GGA-PBEsol predicts that ZnTi6Sb(10-10) surface in P-6m2 has a surface energy per unit area of 1.8 J/m².
r²SCAN predicts that NbMgLiO4 in P4_322 has a volume per atom of 11 A^3/atom.